Simulation summary

Task: estimate the HSE06 hybrid DFT result for MgZnSeS [P3m1].
Answer: computed direct band gap 2.83 eV, computed band gap including spin-orbit coupling 2.71 eV and energy relative to competing phases 78 meV atom⁻¹

Q: What does HSE06 hybrid DFT give for LiTl(CN)4 [P-43m]?
A: The volume is 25 Å^3/atom.

Task: estimate the r2SCAN meta-GGA result for monoclinic ordered Ba0.75Sr0.25MgF4 [Cm, No. 8].
Answer: magnetic moment 0.0 μ_B/atom

Q: What does r2SCAN meta-GGA give for orthorhombic Sr3Mg3Hg8 [Immm, No. 71]?
A: The computed E_gap is 0.0 eV.

Q: What does AMSET without the carriers' screening of phonons (r²SCAN's bands fitted to HSE06's, with spin-orbit coupling) give for Ga4GeSb2Te [I-42m] (temperature: 600, bands: hse06, carriers: holes, doping: 19)?
A: The AMSET power factor S²σ at optimal hole doping at 600 K is 38.4 μW/(cm K²), the doping-optimised p-type AMSET power factor along the most favourable axis at 600 K is 39.3 μW/(cm K²), the thermoelectric power factor (PF) anisotropy ratio, best/worst axis, with hole doping optimized for the best axis (AMSET, T = 600 K) is 1.1 and the maximum p-type thermoelectric figure of merit at 600 K (assumed κL) is 1.12.

Q: What does HSE06, on the structure from r²SCAN give for Al2SnO4 [Ama2]?
A: The HSE06 electronic dielectric constant is 3.37.

Q: What does r²SCAN+U give for Ca4MnO5 [I4/m]?
A: The frequency of the lowest-lying optical mode is 54 1/cm.

Task: estimate the BSE on r²SCAN result for orthorhombic magnesium chromate(VI) [Cmcm, No. 63].
Answer: O K-edge XLD 3.60 Mb and energy of the first O K-edge peak below the conduction band minimum (BSE) 3.5 eV

Q: What does Boltzmann equation in r²SCAN+U give for wolframite-type gallium orthotantalate [P2/c, No. 13]?
A: The off-diagonal share of the phonon thermal conductivity at 300 K in an r2SCAN+U BTE calculation is 4.83 %, the ratio of κph along the most conductive direction to that along the least conductive (300 K, Boltzmann equation, r²SCAN+U) is 1.72, the κ_lat along the lowest-conductivity axis (T = 300 K, BTE, r²SCAN+U) is 6.91 W/m·K, the average phonon linewidth-to-frequency ratio at 300 K from the Boltzmann transport equation with r2SCAN+U is 1.85 %, the κl,avg (300 K, phonon BTE, r2SCAN+U) is 9.56 W/m·K and the average lattice thermal conductivity at 300 K for a grain size of 50 nm (r2SCAN+U) is 5.3 W/m·K.

Task: estimate the Boltzmann equation in r²SCAN result for SnVO4 [I41md] (temperature: 300) (remark: without scattering by spins).
Answer: κl,avg at T = 300 K (r²SCAN) 2.88 W/m·K, lowest directional κL at 300 K (r2SCAN, phonon BTE) 2.72 W/m·K and anisotropy factor κ_lat(max)/κ_lat(min) at T = 300 K from the BTE with the r2SCAN meta-GGA 1.08

Q: What does r²SCAN+rVV10 give for CuGa3P2Se2 [Fmm2]?
A: The computed direct band gap is 0.99 eV.

Task: estimate the r2SCAN meta-GGA result for the (100) orthorhombic lanthanum scandium oxide surface.
Answer: surface energy σ 1.2 J/m^2